DFT results

Task: estimate the HISS result for an Al2InNP2(100) slab in #119 (5.6 Å thick).
Answer: calculated Eg (direct) 1.184 eV

Task: estimate the optB88-vdW result for a Sn_Sc center in O4Sc2Sr in #227 (1 out of 8) (remark: doubtful: it includes the strain energy of another functional's geometry).
Answer: ΔE_sub 6.70 eV

Task: estimate the LDA result for the (11-20) surface of AgInSe2 in P3m1 (4.3 Å film).
Answer: conduction band minimum below the vacuum level 4.18 eV

Q: What does r2SCAN give for ordered In0.8Al0.2N in #8?
A: The formation enthalpy is -0.36 eV per atom.